Calculated properties

compound; space group; case; functional; result
Cu4Pt4Au; Imm2; -; EAM (force field); "shear modulus (Hill average) 49.70 GPa; Young's modulus (Hill average) 137.1 GPa; highest zone-centre vibration of the computed cell 211.5 cm⁻¹; energy of mixing from Pt8Au and Cu8Au in the Immm structure -152.4 meV/atom; Poisson's ratio (Hill average) 0.380; longitudinal speed of sound in a polycrystal 3.889 km/s"
Cu2ZnSnS4; I-42m; Mn substituting for Sn, 1 in 4; DFT (PBEsol); "net spin moment of the cell 3 μB; largest spin moment on one atom 3.176 μB"